DFT results

According to HSE06, Cu on the Si site (CuSi) in 4H-SiC (ground-state configuration in each charge state) (remark: a doubtful electronic state; not checked against measurements) has a ΔE^f (q = -2, E_F = E_v, hydrostatic, ΔV/V_0 = -1.5%) of 104 meV, a ΔE^f (q = -2, E_F = E_v, hydrostatic, ΔV/V_0 = +1.5%) of -104 meV, a change in defect formation energy at -2% biaxial strain in the (001) plane for charge state -2, with the Fermi level at the VBM of 17 meV, an E_form(ε = -1%) − E_form(ε = 0), uniaxial σ ∥ [100], q = -2, E_F = E_V, lowest-energy orientation of -138 meV and an E_form(ε = +1%) − E_form(ε = 0), uniaxial σ ∥ [100], q = -2, E_F = E_V, lowest-energy orientation of -155 meV.

At the HSE06 level, a substitutional In dopant adjacent to a substitutional Ga dopant (InSi–GaSi) in c-Si (ground-state configuration in each charge state) shows a ΔE^f (q = -1, E_F = E_v, hydrostatic, ΔV/V_0 = -1.5%) of 138 meV, a ΔE^f (q = -1, E_F = E_v, hydrostatic, ΔV/V_0 = +1.5%) of -137 meV, a formation energy shift for q = -1 at E_F = E_V under -2% in-plane biaxial strain on (001), energetically preferred orientation of 105 meV, a formation energy shift for q = -1 at E_F = E_V under +2% in-plane biaxial strain on (001), energetically preferred orientation of -422 meV, an E_form(ε = -1%) − E_form(ε = 0), uniaxial σ ∥ [110], q = -1, E_F = E_V, lowest-energy orientation of -54 meV and an E_form(ε = +1%) − E_form(ε = 0), uniaxial σ ∥ [110], q = -1, E_F = E_V, lowest-energy orientation of -121 meV.

According to HSE06, As on In's site in CuAu-I ordered InGaAs2 in P-4m2 (an ordered alloy, in its lowest form at each charge) (remark: not checked against measurements) has a ΔE^f (q = +1, E_F = E_v, hydrostatic, ΔV/V_0 = -1.5%) of -10 meV, a ΔE^f (q = +1, E_F = E_v, hydrostatic, ΔV/V_0 = +1.5%) of 8 meV, a change in defect formation energy at -2% biaxial strain in the (001) plane for charge state +1, with the Fermi level at the VBM of 53 meV, a change in defect formation energy at +2% biaxial strain in the (001) plane for charge state +1, with the Fermi level at the VBM of -23 meV, a ΔE_form (-1% strain, uniaxial stress ∥ [100] of tetragonal cell, q = +1, E_F at VBM) of 50 meV and a ΔE_form (+1% strain, uniaxial stress ∥ [100] of tetragonal cell, q = +1, E_F at VBM) of 19 meV.

At the HSE06 level, interstitial Si in β-Si3N4 in P63/m (in its lowest form at each charge) (remark: not checked against measurements) shows a ΔE^f (q = +2, E_F = E_v, hydrostatic, ΔV/V_0 = -1.5%) of 100 meV, a ΔE^f (q = +2, E_F = E_v, hydrostatic, ΔV/V_0 = +1.5%) of -99 meV, a change in defect formation energy at -2% biaxial strain in the (001) plane for charge state +2, with the Fermi level at the VBM of 417 meV, a change in defect formation energy at +2% biaxial strain in the (001) plane for charge state +2, with the Fermi level at the VBM of -385 meV, an E_form(ε = -1%) − E_form(ε = 0), uniaxial σ ∥ [100], q = +2, E_F = E_V, lowest-energy orientation of 55 meV and an E_form(ε = +1%) − E_form(ε = 0), uniaxial σ ∥ [100], q = +2, E_F = E_V, lowest-energy orientation of -69 meV.

According to HSE06, Sb on Hf's site in HfZrO4 in Pc (an ordered alloy, in its lowest form at each charge) (remark: not checked against measurements) has a ΔE^f (q = +1, E_F = E_v, hydrostatic, ΔV/V_0 = -1.5%) of 14 meV, a ΔE^f (q = +1, E_F = E_v, hydrostatic, ΔV/V_0 = +1.5%) of -52 meV, a change in defect formation energy at -2% biaxial strain in the (001) plane for charge state +1, with the Fermi level at the VBM of 8 meV, a change in defect formation energy at +2% biaxial strain in the (001) plane for charge state +1, with the Fermi level at the VBM of -191 meV, a formation energy relative to the unstrained crystal at -1% strain under [100] uniaxial stress, charge +1, Fermi energy at the valence band edge of 71 meV and a formation energy relative to the unstrained crystal at +1% strain under [100] uniaxial stress, charge +1, Fermi energy at the valence band edge of -89 meV.

At the HSE06 level, S on the O site (SO) in monoclinic ZrO₂ (ground-state configuration in each charge state) (remark: the supercell may bias an open shell's anisotropy; not checked against measurements) shows a ΔE^f (q = -1, E_F = E_v, hydrostatic, ΔV/V_0 = -1.5%) of 107 meV, a ΔE^f (q = -1, E_F = E_v, hydrostatic, ΔV/V_0 = +1.5%) of -121 meV, a change in defect formation energy at -2% biaxial strain in the (001) plane for charge state -1, with the Fermi level at the VBM of 738 meV, a change in defect formation energy at +2% biaxial strain in the (001) plane for charge state -1, with the Fermi level at the VBM of -596 meV, a formation energy relative to the unstrained crystal at -1% strain under [100] uniaxial stress, charge -1, Fermi energy at the valence band edge of 48 meV and a formation energy relative to the unstrained crystal at +1% strain under [100] uniaxial stress, charge -1, Fermi energy at the valence band edge of -56 meV.

At the HSE06 level, an O vacancy defect adjacent to Al on the Hf site (VO–AlHf) in HfO₂ in Pca2₁ (ground-state configuration in each charge state) (remark: not checked against measurements) shows a ΔE^f (q = +1, E_F = E_v, hydrostatic, ΔV/V_0 = -1.5%) of -21 meV, a ΔE^f (q = +1, E_F = E_v, hydrostatic, ΔV/V_0 = +1.5%) of -14 meV, a change in defect formation energy at -2% biaxial strain in the (001) plane for charge state +1, with the Fermi level at the VBM of -157 meV, a change in defect formation energy at +2% biaxial strain in the (001) plane for charge state +1, with the Fermi level at the VBM of -77 meV, a formation energy relative to the unstrained crystal at -1% strain under [100] uniaxial stress, charge +1, Fermi energy at the valence band edge of 6 meV and a formation energy relative to the unstrained crystal at +1% strain under [100] uniaxial stress, charge +1, Fermi energy at the valence band edge of -34 meV.

According to HSE06, a Zn vacancy defect (VZn) in wurtzite ZnO in P6₃mc (ground-state configuration in each charge state) (remark: not checked against measurements) has a ΔE^f (q = -1, E_F = E_v, hydrostatic, ΔV/V_0 = -1.5%) of 29 meV, a ΔE^f (q = -1, E_F = E_v, hydrostatic, ΔV/V_0 = +1.5%) of -48 meV, a change in defect formation energy at -2% biaxial strain in the (001) plane for charge state -1, with the Fermi level at the VBM of -12 meV, a change in defect formation energy at +2% biaxial strain in the (001) plane for charge state -1, with the Fermi level at the VBM of -94 meV, an E_form(ε = -1%) − E_form(ε = 0), uniaxial σ ∥ [100], q = -1, E_F = E_V, lowest-energy orientation of -17 meV and an E_form(ε = +1%) − E_form(ε = 0), uniaxial σ ∥ [100], q = -1, E_F = E_V, lowest-energy orientation of -30 meV.

According to HSE06, Co on the Si site (CoSi) in zinc-blende SiGe in F4̄3m (ordered phase of the alloy, minimum-energy defect configuration at each q) (remark: not checked against measurements) has a ΔE^f (q = -2, E_F = E_v, hydrostatic, ΔV/V_0 = -1.5%) of 19 meV, a ΔE^f (q = -2, E_F = E_v, hydrostatic, ΔV/V_0 = +1.5%) of -22 meV, a formation energy shift for q = -2 at E_F = E_V under -2% in-plane biaxial strain on (001), energetically preferred orientation of -186 meV, a formation energy shift for q = -2 at E_F = E_V under +2% in-plane biaxial strain on (001), energetically preferred orientation of -402 meV, an E_form(ε = -1%) − E_form(ε = 0), uniaxial σ ∥ [110], q = -2, E_F = E_V, lowest-energy orientation of -136 meV and an E_form(ε = +1%) − E_form(ε = 0), uniaxial σ ∥ [110], q = -2, E_F = E_V, lowest-energy orientation of -94 meV.

At the PBEsol level, a vacancy of Pt in Pt in Fm-3m (remark: this method missed its lab check) shows a formation energy change ΔE_form for a -1.5% hydrostatic change in cell volume of -188 meV, a formation energy change ΔE_form for a +1.5% hydrostatic change in cell volume of 170 meV, a formation energy relative to the unstrained crystal at -2% biaxial strain in the (111) plane of -202 meV, a formation energy relative to the unstrained crystal at +2% biaxial strain in the (111) plane of 175 meV, a change in defect formation energy at -1% strain under uniaxial stress along [100] of -22 meV and a change in defect formation energy at +1% strain under uniaxial stress along [100] of 19 meV.

At the HSE06 level, Si on the Al site adjacent to Mg on the Al site (SiAl–MgAl) in wurtzite AlN in P6₃mc (ground-state configuration in each charge state) (remark: not checked against measurements) shows a ΔE^f (q = +1, E_F = E_v, hydrostatic, ΔV/V_0 = -1.5%) of 34 meV, a ΔE^f (q = +1, E_F = E_v, hydrostatic, ΔV/V_0 = +1.5%) of -35 meV, a change in defect formation energy at -2% biaxial strain in the (001) plane for charge state +1, with the Fermi level at the VBM of 19 meV, a change in defect formation energy at +2% biaxial strain in the (001) plane for charge state +1, with the Fermi level at the VBM of -22 meV, an E_form(ε = -1%) − E_form(ε = 0), uniaxial σ ∥ [100], q = +1, E_F = E_V, lowest-energy orientation of -6 meV and an E_form(ε = +1%) − E_form(ε = 0), uniaxial σ ∥ [100], q = +1, E_F = E_V, lowest-energy orientation of -11 meV.

According to HSE06, Pt on the Ga site (PtGa) in InGaZnO₄ in P2/m (cations ordered, energetically most favourable configuration at each charge) (remark: not checked against measurements) has a ΔE^f (q = -1, E_F = E_v, hydrostatic, ΔV/V_0 = -1.5%) of 118 meV, a ΔE^f (q = -1, E_F = E_v, hydrostatic, ΔV/V_0 = +1.5%) of -124 meV, a change in defect formation energy at -2% biaxial strain in the (001) plane for charge state -1, with the Fermi level at the VBM of 406 meV, a change in defect formation energy at +2% biaxial strain in the (001) plane for charge state -1, with the Fermi level at the VBM of -375 meV, a formation energy relative to the unstrained crystal at -1% strain under [100] uniaxial stress, charge -1, Fermi energy at the valence band edge of -12 meV and a formation energy relative to the unstrained crystal at +1% strain under [100] uniaxial stress, charge -1, Fermi energy at the valence band edge of 10 meV.

According to HSE06, Cu in an interstitial position adjacent to N on the O site (Cuᵢ–N_{O}) in alpha-Al₂O₃ (ground-state configuration in each charge state) (remark: the supercell may bias an open shell's anisotropy; not checked against measurements) has a ΔE^f (q = +2, E_F = E_v, hydrostatic, ΔV/V_0 = -1.5%) of 322 meV, a ΔE^f (q = +2, E_F = E_v, hydrostatic, ΔV/V_0 = +1.5%) of -312 meV, a change in defect formation energy at -2% biaxial strain in the (001) plane for charge state +2, with the Fermi level at the VBM of 460 meV, a change in defect formation energy at +2% biaxial strain in the (001) plane for charge state +2, with the Fermi level at the VBM of 19 meV, an E_form(ε = -1%) − E_form(ε = 0), uniaxial σ ∥ [100], q = +2, E_F = E_V, lowest-energy orientation of 73 meV and an E_form(ε = +1%) − E_form(ε = 0), uniaxial σ ∥ [100], q = +2, E_F = E_V, lowest-energy orientation of -2 meV.

According to HSE06, a phosphorus–indium divacancy (VP–VIn) in zinc-blende InP in F4̄3m (ground-state configuration in each charge state) has a ΔE^f (q = +1, E_F = E_v, hydrostatic, ΔV/V_0 = -1.5%) of 25 meV, a ΔE^f (q = +1, E_F = E_v, hydrostatic, ΔV/V_0 = +1.5%) of -52 meV, a formation energy shift for q = +1 at E_F = E_V under -2% in-plane biaxial strain on (001), energetically preferred orientation of 4 meV, a formation energy shift for q = +1 at E_F = E_V under +2% in-plane biaxial strain on (001), energetically preferred orientation of -23 meV, an E_form(ε = -1%) − E_form(ε = 0), uniaxial σ ∥ [110], q = +1, E_F = E_V, lowest-energy orientation of 41 meV and an E_form(ε = +1%) − E_form(ε = 0), uniaxial σ ∥ [110], q = +1, E_F = E_V, lowest-energy orientation of -14 meV.

According to PBEsol, Hf on Ni's site in MnP-type NiSi in Pnma (remark: not checked against measurements) has a formation energy change ΔE_form for a -1.5% hydrostatic change in cell volume of 252 meV, a formation energy change ΔE_form for a +1.5% hydrostatic change in cell volume of -245 meV, a formation energy relative to the unstrained crystal at -2% biaxial strain in the (001) plane of 255 meV, a formation energy relative to the unstrained crystal at +2% biaxial strain in the (001) plane of -311 meV, a change in defect formation energy at -1% strain under uniaxial stress along [100] of 50 meV and a change in defect formation energy at +1% strain under uniaxial stress along [100] of -50 meV.

According to HSE06, an O vacancy defect (VO) in hafnon (HfSiO₄) (ground-state configuration in each charge state) (remark: not checked against measurements) has a ΔE^f (q = +2, E_F = E_v, hydrostatic, ΔV/V_0 = -1.5%) of 43 meV, a ΔE^f (q = +2, E_F = E_v, hydrostatic, ΔV/V_0 = +1.5%) of -54 meV, a change in defect formation energy at -2% biaxial strain in the (001) plane for charge state +2, with the Fermi level at the VBM of 56 meV, a change in defect formation energy at +2% biaxial strain in the (001) plane for charge state +2, with the Fermi level at the VBM of -102 meV, an E_form(ε = -1%) − E_form(ε = 0), uniaxial σ ∥ [100], q = +2, E_F = E_V, lowest-energy orientation of -68 meV and an E_form(ε = +1%) − E_form(ε = 0), uniaxial σ ∥ [100], q = +2, E_F = E_V, lowest-energy orientation of -118 meV.

At the HSE06 level, N on the O site (NO) in beta-Ga₂O₃ in C2/m (ground-state configuration in each charge state) (remark: the supercell may bias an open shell's anisotropy; not checked against measurements) shows a hydrostatic strain-induced shift in formation energy for charge state q = 0 at ΔV/V = -1.5% of 37 meV, a hydrostatic strain-induced shift in formation energy for charge state q = 0 at ΔV/V = +1.5% of -37 meV, a strain-induced shift in formation energy under -2% in-plane biaxial strain on (001), charge state q = 0 of 124 meV, a strain-induced shift in formation energy under +2% in-plane biaxial strain on (001), charge state q = 0 of -136 meV, a formation energy change ΔE_form of the defect in charge state 0 (uniaxial stress ∥ [100], -1% strain) of 18 meV and a formation energy change ΔE_form of the defect in charge state 0 (uniaxial stress ∥ [100], +1% strain) of -18 meV.

At the HSE06 level, C on O's site in MgO in Fm-3m (in its lowest form at each charge) (remark: the supercell may bias an open shell's anisotropy; not checked against measurements) shows a hydrostatic strain-induced shift in formation energy for charge state q = 0 at ΔV/V = -1.5% of 108 meV, a hydrostatic strain-induced shift in formation energy for charge state q = 0 at ΔV/V = +1.5% of -105 meV, a strain-induced change in formation energy of the defect in charge state 0, most favourable orientation, (001) biaxial strain of -2% of 210 meV, a strain-induced change in formation energy of the defect in charge state 0, most favourable orientation, (001) biaxial strain of +2% of -179 meV, a formation energy at -1% strain under [110] uniaxial stress relative to the unstrained crystal, charge state 0, energetically most favourable orientation of 19 meV and a formation energy at +1% strain under [110] uniaxial stress relative to the unstrained crystal, charge state 0, energetically most favourable orientation of -71 meV.

At the HSE06 level, an O interstitial adjacent to H in an interstitial position (Oᵢ–Hᵢ) in alpha-quartz SiO₂ in P3₂21 (ground-state configuration in each charge state) (remark: the supercell may bias an open shell's anisotropy; not checked against measurements) shows a hydrostatic strain-induced shift in formation energy for charge state q = 0 at ΔV/V = -1.5% of 65 meV, a hydrostatic strain-induced shift in formation energy for charge state q = 0 at ΔV/V = +1.5% of -63 meV, a strain-induced shift in formation energy under -2% in-plane biaxial strain on (001), charge state q = 0 of 205 meV, a strain-induced shift in formation energy under +2% in-plane biaxial strain on (001), charge state q = 0 of -190 meV, a formation energy at -1% strain under [100] uniaxial stress relative to the unstrained crystal, charge state 0, energetically most favourable orientation of 40 meV and a formation energy at +1% strain under [100] uniaxial stress relative to the unstrained crystal, charge state 0, energetically most favourable orientation of -52 meV.

According to PBEsol, Ag on the Cu site (AgCu) in C16 CuAl₂ (remark: not checked against measurements) has a formation energy change ΔE_form for a -1.5% hydrostatic change in cell volume of 90 meV, a formation energy change ΔE_form for a +1.5% hydrostatic change in cell volume of -86 meV, a formation energy relative to the unstrained crystal at -2% biaxial strain in the (001) plane of 130 meV, a formation energy relative to the unstrained crystal at +2% biaxial strain in the (001) plane of -106 meV, a change in defect formation energy at -1% strain under uniaxial stress along [100] of 20 meV and a change in defect formation energy at +1% strain under uniaxial stress along [100] of -19 meV.

At the PBEsol level, Pt on the Co site (PtCo) in fluorite-type CoSi₂ (remark: not checked against measurements) shows a formation energy change ΔE_form for a -1.5% hydrostatic change in cell volume of 168 meV, a formation energy change ΔE_form for a +1.5% hydrostatic change in cell volume of -160 meV, a formation energy relative to the unstrained crystal at -2% biaxial strain in the (001) plane of 163 meV, a formation energy relative to the unstrained crystal at +2% biaxial strain in the (001) plane of -182 meV, a change in defect formation energy at -1% strain under uniaxial stress along [100] of 25 meV and a change in defect formation energy at +1% strain under uniaxial stress along [100] of -28 meV.

According to PBEsol, Sc on the Ru site (ScRu) in CsCl-type RuAl (remark: not checked against measurements) has a formation energy change ΔE_form for a -1.5% hydrostatic change in cell volume of 171 meV, a formation energy change ΔE_form for a +1.5% hydrostatic change in cell volume of -170 meV, a formation energy relative to the unstrained crystal at -2% biaxial strain in the (001) plane of 219 meV, a formation energy relative to the unstrained crystal at +2% biaxial strain in the (001) plane of -254 meV, a change in defect formation energy at -1% strain under uniaxial stress along [100] of 38 meV and a change in defect formation energy at +1% strain under uniaxial stress along [100] of -43 meV.

According to PBEsol, a substitutional W dopant (WRu) in hexagonal close-packed Ru (remark: this method missed its lab check) has a formation energy change ΔE_form for a -1.5% hydrostatic change in cell volume of 77 meV, a formation energy change ΔE_form for a +1.5% hydrostatic change in cell volume of -73 meV, a formation energy relative to the unstrained crystal at -2% biaxial strain in the (001) plane of 140 meV, a formation energy relative to the unstrained crystal at +2% biaxial strain in the (001) plane of -118 meV, a change in defect formation energy at -1% strain under uniaxial stress along [100] of 23 meV and a change in defect formation energy at +1% strain under uniaxial stress along [100] of -23 meV.

According to HSE06, W in an interstitial position (Wᵢ) in wurtzite GaN (ground-state configuration in each charge state) (remark: not checked against measurements) has a ΔE^f (q = +2, E_F = E_v, hydrostatic, ΔV/V_0 = -1.5%) of 431 meV, a ΔE^f (q = +2, E_F = E_v, hydrostatic, ΔV/V_0 = +1.5%) of -416 meV, a change in defect formation energy at -2% biaxial strain in the (001) plane for charge state +2, with the Fermi level at the VBM of 602 meV, a change in defect formation energy at +2% biaxial strain in the (001) plane for charge state +2, with the Fermi level at the VBM of -341 meV, an E_form(ε = -1%) − E_form(ε = 0), uniaxial σ ∥ [100], q = +2, E_F = E_V, lowest-energy orientation of 160 meV and an E_form(ε = +1%) − E_form(ε = 0), uniaxial σ ∥ [100], q = +2, E_F = E_V, lowest-energy orientation of -64 meV.

At the HSE06 level, Ge on Al's site in zinc-blende AlAs in F-43m (in its lowest form at each charge) (remark: not checked against measurements) shows a ΔE^f (q = +1, E_F = E_v, hydrostatic, ΔV/V_0 = -1.5%) of 0 meV, a ΔE^f (q = +1, E_F = E_v, hydrostatic, ΔV/V_0 = +1.5%) of 1 meV, a change in defect formation energy at -2% biaxial strain in the (001) plane for charge state +1, with the Fermi level at the VBM of 76 meV, a change in defect formation energy at +2% biaxial strain in the (001) plane for charge state +1, with the Fermi level at the VBM of 128 meV, a formation energy relative to the unstrained crystal at -1% strain under [110] uniaxial stress, charge +1, Fermi energy at the valence band edge of 62 meV and a formation energy relative to the unstrained crystal at +1% strain under [110] uniaxial stress, charge +1, Fermi energy at the valence band edge of 31 meV.

At the HSE06 level, N on the O site adjacent to F on the O site (NO–FO) in bixbyite In₂O₃ in Ia3̄ (ground-state configuration in each charge state) (remark: not checked against measurements) shows a hydrostatic strain-induced shift in formation energy for charge state q = 0 at ΔV/V = -1.5% of 67 meV, a hydrostatic strain-induced shift in formation energy for charge state q = 0 at ΔV/V = +1.5% of -67 meV, a strain-induced change in formation energy of the defect in charge state 0, most favourable orientation, (001) biaxial strain of -2% of 70 meV, a strain-induced change in formation energy of the defect in charge state 0, most favourable orientation, (001) biaxial strain of +2% of -119 meV, a formation energy at -1% strain under [110] uniaxial stress relative to the unstrained crystal, charge state 0, energetically most favourable orientation of 2 meV and a formation energy at +1% strain under [110] uniaxial stress relative to the unstrained crystal, charge state 0, energetically most favourable orientation of -25 meV.

According to HSE06, a Ge vacancy defect adjacent to As on the Ge site (VGe–AsGe) in tetragonal GeO₂ (ground-state configuration in each charge state) (remark: not checked against measurements) has a ΔE^f (q = -3, E_F = E_v, hydrostatic, ΔV/V_0 = -1.5%) of 136 meV, a ΔE^f (q = -3, E_F = E_v, hydrostatic, ΔV/V_0 = +1.5%) of -151 meV, a change in defect formation energy at -2% biaxial strain in the (001) plane for charge state -3, with the Fermi level at the VBM of 359 meV, a change in defect formation energy at +2% biaxial strain in the (001) plane for charge state -3, with the Fermi level at the VBM of -405 meV, an E_form(ε = -1%) − E_form(ε = 0), uniaxial σ ∥ [100], q = -3, E_F = E_V, lowest-energy orientation of 70 meV and an E_form(ε = +1%) − E_form(ε = 0), uniaxial σ ∥ [100], q = -3, E_F = E_V, lowest-energy orientation of -38 meV.

According to HSE06, a substitutional Cu dopant (CuGe) in alpha-Ge (ground-state configuration in each charge state) has a ΔE^f (q = -2, E_F = E_v, hydrostatic, ΔV/V_0 = -1.5%) of -9 meV, a ΔE^f (q = -2, E_F = E_v, hydrostatic, ΔV/V_0 = +1.5%) of 5 meV, a formation energy shift for q = -2 at E_F = E_V under -2% in-plane biaxial strain on (001), energetically preferred orientation of -310 meV, a formation energy shift for q = -2 at E_F = E_V under +2% in-plane biaxial strain on (001), energetically preferred orientation of -483 meV and an E_form(ε = +1%) − E_form(ε = 0), uniaxial σ ∥ [110], q = -2, E_F = E_V, lowest-energy orientation of -118 meV.

At the HSE06 level, a Ca vacancy defect (VCa) in cubic CaF₂ (ground-state configuration in each charge state) (remark: the supercell may bias an open shell's anisotropy; not checked against measurements) shows a ΔE^f (q = -1, E_F = E_v, hydrostatic, ΔV/V_0 = -1.5%) of 83 meV, a ΔE^f (q = -1, E_F = E_v, hydrostatic, ΔV/V_0 = +1.5%) of -95 meV, a formation energy shift for q = -1 at E_F = E_V under -2% in-plane biaxial strain on (001), energetically preferred orientation of 14 meV, a formation energy shift for q = -1 at E_F = E_V under +2% in-plane biaxial strain on (001), energetically preferred orientation of -429 meV, an E_form(ε = -1%) − E_form(ε = 0), uniaxial σ ∥ [110], q = -1, E_F = E_V, lowest-energy orientation of 4 meV and an E_form(ε = +1%) − E_form(ε = 0), uniaxial σ ∥ [110], q = -1, E_F = E_V, lowest-energy orientation of -54 meV.

At the HSE06 level, Al on Y's site next to interstitial H in cubic Y2O3 in Ia-3 (in its lowest form at each charge) (remark: the supercell may bias an open shell's anisotropy; not checked against measurements) shows a ΔE^f (q = +2, E_F = E_v, hydrostatic, ΔV/V_0 = -1.5%) of -70 meV, a ΔE^f (q = +2, E_F = E_v, hydrostatic, ΔV/V_0 = +1.5%) of 53 meV, a formation energy shift for q = +2 at E_F = E_V under -2% in-plane biaxial strain on (001), energetically preferred orientation of -122 meV, a formation energy shift for q = +2 at E_F = E_V under +2% in-plane biaxial strain on (001), energetically preferred orientation of 66 meV, an E_form(ε = -1%) − E_form(ε = 0), uniaxial σ ∥ [110], q = +2, E_F = E_V, lowest-energy orientation of -59 meV and an E_form(ε = +1%) − E_form(ε = 0), uniaxial σ ∥ [110], q = +2, E_F = E_V, lowest-energy orientation of -46 meV.

According to HSE06, a scandium–oxygen divacancy (VSc–VO) in bixbyite Sc₂O₃ (ground-state configuration in each charge state) (remark: not checked against measurements) has a ΔE^f (q = -1, E_F = E_v, hydrostatic, ΔV/V_0 = -1.5%) of 88 meV, a ΔE^f (q = -1, E_F = E_v, hydrostatic, ΔV/V_0 = +1.5%) of -105 meV, a formation energy shift for q = -1 at E_F = E_V under -2% in-plane biaxial strain on (001), energetically preferred orientation of -25 meV, a formation energy shift for q = -1 at E_F = E_V under +2% in-plane biaxial strain on (001), energetically preferred orientation of -353 meV, an E_form(ε = -1%) − E_form(ε = 0), uniaxial σ ∥ [110], q = -1, E_F = E_V, lowest-energy orientation of -48 meV and an E_form(ε = +1%) − E_form(ε = 0), uniaxial σ ∥ [110], q = -1, E_F = E_V, lowest-energy orientation of -92 meV.

At the HSE06 level, P on the S site (PS) in zinc-blende ZnS in F4̄3m (ground-state configuration in each charge state) (remark: not checked against measurements) shows a ΔE^f (q = +1, E_F = E_v, hydrostatic, ΔV/V_0 = -1.5%) of 129 meV, a ΔE^f (q = +1, E_F = E_v, hydrostatic, ΔV/V_0 = +1.5%) of -132 meV, a formation energy shift for q = +1 at E_F = E_V under -2% in-plane biaxial strain on (001), energetically preferred orientation of 13 meV, a formation energy shift for q = +1 at E_F = E_V under +2% in-plane biaxial strain on (001), energetically preferred orientation of -137 meV, an E_form(ε = -1%) − E_form(ε = 0), uniaxial σ ∥ [110], q = +1, E_F = E_V, lowest-energy orientation of -1 meV and an E_form(ε = +1%) − E_form(ε = 0), uniaxial σ ∥ [110], q = +1, E_F = E_V, lowest-energy orientation of -36 meV.